Calculated properties

Task: estimate the PBEsol ΔSCF on r2SCAN+rVV10 geometries result for a surface O atom (bonded to Si, and to Hf of the adsorbate; 0.3 Å below the adsorbate-free surface's top heavy atom) beside the adsorbed product of the step O-Hf(NEt2)3* → O-Hf(NHEt)(NEt2)2* + CH2=CH2 (earlier: Hf(NEt2)4 binds at O-H and loses NEt2 as HNEt2) on (101) surface of α-cristobalite SiO2 with a single-silanol density of 4.9 nm⁻² (adsorbed at an areal density of 0.61/nm²) (remark: its lab check passed, but had no case like this; the product may have lower forms).
Answer: O 1s core ionization energy (relative to the vacuum level of the surface with no adsorbate, calibrated using one experimental peak) 536.36 eV and binding energy offset of the oxygen 1s photoemission peak from the substrate's own peak -1.59 eV